crystal	symmetry	theory	static dielectric constant	expt.
As2 Cs2 Pd1	Cmcm	r2SCAN and r2SCAN+rVV10	11.3	-
F1 Mg1 Na1 O4 S1	C2/c	r2SCAN meta-GGA	9.2	-
rock-salt LiBr	Fm-3m	r2SCAN meta-GGA	14.3	static permittivity = 13.2 (NaCl type, infrared reflectivity oscillator fit)
Ca1 N4 Si2 Zn1	I-4	r2SCAN meta-GGA	12.0	-
Ge1 O2	Pna2_1	r2SCAN meta-GGA	5.1	Ge1 O2 (phase not stated): static permittivity = 7.44 (in the basal plane, 298 K, infrared)
anti-Ruddlesden-Popper Sr4P2O	-	r2SCAN and r2SCAN+rVV10	32.1	-
CuC2O2N2H10Cl2	P-1	r2SCAN+rVV10 and HSE06	4.8	-
Ce2 F4 Se1	R-3m	r2SCAN+U and HSE06	17.7	-
Ba1 Cu1 F1 S1	P4/nmm	r2SCAN meta-GGA	13.4	-
chalcopyrite AgGaSe2	I-42d	r2SCAN meta-GGA	10.6	static permittivity = 9.05 (in the basal plane)
La1 S3 Sb1	P2_1/c	r2SCAN and r2SCAN+rVV10	16.6	-
Co1 Ir1 O6 Sr2	P-1	r2SCAN+U and HSE06	19.7	-